Task: estimate the DFT-PBEsol result for tetragonal Hf4GaSi in I422, #97.
Answer: ΔEf -0.62 eV/atom

Q: What does DFT-r2SCAN give for Ti3AlCN in P-3m1?
A: The volume per atom is 12.3 A^3/atom.

Q: What does DFT-r2SCAN give for Zr2Pt2SnSi in R3m?
A: The ΔEf is -1.14 eV/atom.

Task: estimate the SevenNet-l3i5 (machine-learned potential) result for rhombohedral Nb2V3Fe in R-3m, #166 (remark: without LO-TO splitting).
Answer: top zone-centre optical mode 358 1/cm

Task: estimate the PBE0-1/3 result for hexagonal NaTaSe2 in P-6m2, #187.
Answer: computed minimum direct band gap 2.563 eV

Task: estimate the DFT-PBEsol result for rhombohedral Zr2ZnN in R-3m, #166.
Answer: ΔEf -1.07 eV/atom

Task: estimate the DFT-PBEsol result for cubic Hf3WC4 in Pm-3m, #221.
Answer: ν (Hill average) 0.215, aggregate compressional wave velocity VP 6.364 km s⁻¹, transverse wave speed cT in a polycrystalline solid 3.836 km s⁻¹ and Debye temperature (elastic) 557.8 K

Q: What does DFT-PBEsol give for orthorhombic HgZn2SeTe2 in Imm2, #44?
A: The hole effective mass (harmonic mean over directions) is 0.086 m_0, the Voigt–Reuss–Hill shear modulus is 21.14 GPa, the VRH Young's modulus is 55.72 GPa, the ν (Hill average) is 0.318 and the aggregate compressional wave velocity VP is 3.469 km s⁻¹.

Task: estimate the rSCAN result for Nb4B2SnSb in P-6m2 (remark: doubtful: it includes the strain energy of another functional's geometry).
Answer: ΔEf -0.50 eV/atom

Task: estimate the DFT-r2SCAN result for B1 yttrium nitride (remark: without LO-TO splitting).
Answer: top zone-centre optical mode 200 1/cm

Task: estimate the r2SCAN+D3(BJ)-ATM result for CeSnO4 in P4/mmm (-3% biaxial strain in the (001) plane).
Answer: volume per atom 11.6 A^3/atom

Q: What does PET-OMAD-S (machine-learned potential) give for tetragonal Ca3AlN3 in P4/mmm, #123 (+2% [001] uniaxial strain)?
A: The lowest ω_opt(Γ) (< 0 if imaginary) is 151.9 1/cm.

Q: What does DFT-r2SCAN give for SrAg2Al in R3m?
A: The ab-plane ρ × λ is 9.650 10⁻¹⁶ Ω m² and the (ρλ)_c is 55.49 10⁻¹⁶ Ω m².

Task: estimate the DFT-r2SCAN result for tetragonal Ta2Pd in I4/mcm, #140.
Answer: volume per atom 17.3 A^3/atom

Q: What does DFT-r2SCAN give for trigonal Ga2AlPSb2 in P3m1, #156 ((10-10)-plane biaxial strain: +2%, cell clamped out of plane)?
A: The average DOS within approximately ±0.2 eV of the Fermi level is 0.030 states/eV per atom, the strain-induced change in total energy is 9.405 meV per atom and the mean biaxial stress (tension positive) is 2.751 GPa.

Task: estimate the mTASK result for Zn4SSe3 in P3m1 (at 1.5 GPa).
Answer: computed energy band gap 3.22 eV

Q: What does DFT-r2SCAN give for cubic Ba3InO in Pm-3m, #221 ((001)-plane biaxial strain: +3%, cell clamped out of plane)?
A: The average DOS within approximately ±0.2 eV of the Fermi level is 0.974 states/eV per atom, the free-carrier plasma energy averaged over all directions is 2.920 eV, the in-plane Drude plasma frequency is 2.914 eV, the intraband plasma frequency ωp (E ∥ c) is 2.930 eV, the orientationally averaged ρλ figure of merit is 18.63 10⁻¹⁶ Ω m² and the ab-plane ρ × λ is 19.01 10⁻¹⁶ Ω m².

Task: estimate the DFT-r2SCAN result for BaAg2SnS4 in I222 (-1.2% uniaxial strain along [010]).
Answer: lowest ω_opt(Γ) (< 0 if imaginary) 48.09 1/cm

Q: What does PET-OMat-S (machine-learned potential) give for tetragonal CaCrMnP2 in I-4m2, #119 (+1.5% biaxial strain parallel to (100))?
A: The volume per atom is 16.1 A^3/atom.

Task: estimate the r2SCAN+rVV10 result for monoclinic CaTlI3 in P21/m, #11.
Answer: volume per atom 40.9 A^3/atom

Q: What does DFT (LDA) give for trigonal In2Ga6Se7S in P3m1, #156?
A: The hole effective mass (harmonic mean over directions) is 0.198 m_0.

Task: estimate the r2SCAN+D3(BJ) result for monoclinic YSc2Al2N5 in Cm, #8.
Answer: hole effective mass (harmonic mean over directions) 0.460 m_0

Q: What does BEEF-vdW give for orthorhombic TaSi2CGe2 in Imm2, #44?
A: The ΔEf is 0.31 eV/atom.

Task: estimate the DFT-r2SCAN result for cubic Y2CuAu in Fm-3m, #225 (at the lattice parameters of Y2CuGa).
Answer: mean nearest-neighbour (NN) spacing 3.057 Å and average Au-site bond length (8 nearest neighbors) 3.057 Å